{"compound": "C11H14Cl3NO6", "space_group": "P21", "method": "r2SCAN+rVV10 shifted to the HSE06 gap", "refractive index at 36° from [001] at a wavelength of 589 nm": 1.62, "refractive index at 589 nm for light polarized at 27° to a": 1.64, "refractive index at 589 nm for light polarized along b": 1.67}
{"compound": "NpO2F2", "space_group": "R-3m", "method": "r2SCAN+rVV10 shifted to the HSE06 gap", "ordinary refractive index at 589 nm": 1.60, "refractive index nc at 589 nm": 1.92}
{"compound": "bismuth cuprate", "space_group": "I4/mmm", "method": "r2SCAN shifted to the HSE06 gap", "ordinary refractive index at 589 nm": 3.37, "refractive index nc at 589 nm": 2.50}
{"compound": "FeB2O4", "space_group": "P-1", "method": "r2SCAN+U shifted to the HSE06 gap", "589 nm refractive index along an indicatrix axis inclined at 39° to b": 1.82, "refractive index at 589 nm for light polarized at 36° to a": 1.82, "589 nm refractive index along an indicatrix axis inclined at 60° to b": 1.83}
{"compound": "K2BaCe3O8", "space_group": "R3m", "method": "r2SCAN shifted to the HSE06 gap", "ordinary refractive index at 589 nm": 2.00, "refractive index nc at 589 nm": 1.81}
{"compound": "C14H10Ag2N2O9", "space_group": "C2/c", "method": "r2SCAN+rVV10 shifted to the HSE06 gap", "refractive index n for 589 nm light polarised nearly normal to the b–c plane": 1.70, "refractive index at 589 nm for light polarized along b": 2.00, "refractive index at 8° from [001] at a wavelength of 589 nm": 2.05}
{"compound": "Pb2CdO2I2", "space_group": "C2/m", "method": "r2SCAN shifted to the HSE06 gap with spin–orbit coupling", "refractive index at 43° from [001] at a wavelength of 589 nm": 2.48, "refractive index at 589 nm for light polarized along b": 2.61, "refractive index at 589 nm for light polarized at 11° to a": 2.72}
{"compound": "Tm2CaS4", "space_group": "Pnma", "method": "r2SCAN shifted to the HSE06 gap", "refractive index along the a axis at 589 nm": 2.49, "refractive index at 589 nm for light polarized along b": 2.52, "refractive index nc at 589 nm": 2.42}
{"compound": "C12H10BrNO", "space_group": "P-1", "method": "r2SCAN+rVV10 shifted to the HSE06 gap", "refractive index at 589 nm for light polarized at 18° to a": 1.61, "refractive index at 46° from [001] at a wavelength of 589 nm": 1.82, "589 nm refractive index along an indicatrix axis inclined at 41° to b": 2.18}
{"compound": "Ni(UO2)2(PO4)2·12H2O", "space_group": "P-1", "method": "r2SCAN+U+rVV10 shifted to the HSE06 gap", "589 nm refractive index along an indicatrix axis inclined at 18° to b": 1.57, "refractive index at 589 nm for light polarized at 17° to a": 1.58, "refractive index n for 589 nm light polarised almost normal to the a–b plane": 1.66}
{"compound": "MoCr2O8", "space_group": "Cmm2", "method": "r2SCAN+U+rVV10 shifted to the HSE06 gap", "refractive index along the a axis at 589 nm": 2.70, "refractive index at 589 nm for light polarized along b": 2.71, "refractive index nc at 589 nm": 2.36}
{"compound": "VMgRbI6", "space_group": "C2", "method": "r2SCAN+U+rVV10 shifted to the HSE06 gap", "refractive index at 589 nm for light polarized at 6° to a": 2.05, "refractive index n for 589 nm light polarised almost normal to the a–b plane": 2.13, "refractive index at 589 nm for light polarized along b": 2.38}
{"compound": "BiSr2K3O6", "space_group": "C2/m", "method": "r2SCAN shifted to the HSE06 gap", "n(589 nm, E ⊥ ab)": 1.87, "refractive index along the a axis at 589 nm": 1.93, "refractive index at 589 nm for light polarized along b": 1.93}
{"compound": "InUCl5", "space_group": "C2/c", "method": "r2SCAN+U shifted to the HSE06 gap", "refractive index at 9° from [001] at a wavelength of 589 nm": 1.80, "refractive index at 589 nm for light polarized along b": 1.88, "refractive index n for 589 nm light polarised nearly normal to the b–c plane": 1.91}
{"compound": "VNaCsCl6", "space_group": "C2", "method": "r2SCAN+U+rVV10 shifted to the HSE06 gap", "refractive index at 30° from [001] at a wavelength of 589 nm": 1.80, "refractive index at 589 nm for light polarized at 30° to a": 1.83, "refractive index at 589 nm for light polarized along b": 1.86}
{"compound": "PbMg3(CO3)4", "space_group": "R32", "method": "r2SCAN shifted to the HSE06 gap with spin–orbit coupling", "ordinary refractive index at 589 nm": 1.83, "refractive index nc at 589 nm": 1.64}
{"compound": "RuCuF6", "space_group": "P-1", "method": "r2SCAN shifted to the HSE06 gap", "RI (λ = 589 nm, close to the ac-plane normal)": 2.09, "refractive index at 589 nm for light polarized at 34° to a": 2.23, "refractive index at 34° from [001] at a wavelength of 589 nm": 2.58}
{"compound": "vanadium(IV) bromide", "space_group": "P-42m", "method": "r2SCAN+U+rVV10 shifted to the HSE06 gap", "ordinary refractive index at 589 nm": 2.04, "refractive index nc at 589 nm": 2.21}
{"compound": "layered perovskite neodymium dititanate", "method": "r2SCAN shifted to the HSE06 gap", "refractive index at 3° from [001] at a wavelength of 589 nm": 2.19, "refractive index n for 589 nm light polarised nearly normal to the b–c plane": 2.23, "refractive index at 589 nm for light polarized along b": 2.26}
{"compound": "C12H21CuN2Si", "space_group": "P-1", "method": "r2SCAN+rVV10 shifted to the HSE06 gap", "refractive index at 589 nm for light polarized at 44° to a": 1.64, "589 nm refractive index along an indicatrix axis inclined at 19° to b": 1.78, "refractive index at 37° from [001] at a wavelength of 589 nm": 1.88}
{"compound": "RbSrMgBr5", "space_group": "C2/c", "method": "r2SCAN+rVV10 shifted to the HSE06 gap", "index of refraction for 589 nm light polarized perpendicular to the bc-plane": 1.68, "refractive index nc at 589 nm": 1.69, "refractive index at 589 nm for light polarized along b": 1.69}
{"compound": "perovskite NdRhO3", "space_group": "Pnma", "method": "r2SCAN shifted to the HSE06 gap", "refractive index along the a axis at 589 nm": 3.04, "refractive index at 589 nm for light polarized along b": 2.87, "refractive index nc at 589 nm": 2.94}
{"compound": "C14H12N2O6Zn", "space_group": "C2/c", "method": "r2SCAN+rVV10 shifted to the HSE06 gap", "refractive index at 40° from [001] at a wavelength of 589 nm": 1.89, "refractive index at 589 nm for light polarized at 39° to a": 2.05, "refractive index at 589 nm for light polarized along b": 2.06}
{"compound": "Te2Se", "space_group": "P63mc", "method": "r2SCAN shifted to the HSE06 gap with spin–orbit coupling", "ordinary refractive index at 589 nm": 5.56, "refractive index nc at 589 nm": 6.72}
{"compound": "LiN2H6Br", "space_group": "C2/c", "method": "r2SCAN+rVV10 shifted to the HSE06 gap", "refractive index at 589 nm for light polarized along b": 1.56, "refractive index at 589 nm for light polarized at 13° to a": 1.58, "refractive index at 23° from [001] at a wavelength of 589 nm": 1.59}
{"compound": "MoCs3Br7", "space_group": "Cm", "method": "r2SCAN+U+rVV10 shifted to the HSE06 gap", "refractive index at 54° from [001] at a wavelength of 589 nm": 1.67, "refractive index at 589 nm for light polarized at 35° to a": 1.77, "refractive index at 589 nm for light polarized along b": 1.78}
{"compound": "C30H28S2", "space_group": "P-1", "method": "r2SCAN+rVV10 shifted to the HSE06 gap", "refractive index at 30° from [001] at a wavelength of 589 nm": 1.62, "refractive index at 589 nm for light polarized at 12° to a": 1.87, "589 nm refractive index along an indicatrix axis inclined at 38° to b": 2.97}
{"compound": "PaCa2Cs3Te6", "space_group": "C2/m", "method": "r2SCAN shifted to the HSE06 gap with spin–orbit coupling", "n(589 nm, E ⊥ ab)": 2.53, "refractive index along the a axis at 589 nm": 2.68, "refractive index at 589 nm for light polarized along b": 2.68}
{"compound": "Y2O2(CO3)", "space_group": "Ama2", "method": "r2SCAN shifted to the HSE06 gap", "refractive index along the a axis at 589 nm": 1.88, "refractive index at 589 nm for light polarized along b": 1.81, "refractive index nc at 589 nm": 1.86}
{"compound": "K3ScB2O6", "space_group": "P-3m1", "method": "r2SCAN shifted to the HSE06 gap", "ordinary refractive index at 589 nm": 1.69, "refractive index nc at 589 nm": 1.63}
{"compound": "Co3LiNa4O8", "space_group": "C2/m", "method": "r2SCAN+U shifted to the HSE06 gap", "refractive index at 18° from [001] at a wavelength of 589 nm": 2.23, "refractive index at 589 nm for light polarized along b": 2.67, "refractive index at 589 nm for light polarized at 15° to a": 2.86}
{"compound": "SnCaCl6", "space_group": "C2/m", "method": "r2SCAN+rVV10 shifted to the HSE06 gap", "refractive index at 589 nm for light polarized along b": 1.82, "refractive index at 31° from [001] at a wavelength of 589 nm": 1.83, "refractive index at 589 nm for light polarized at 47° to a": 1.83}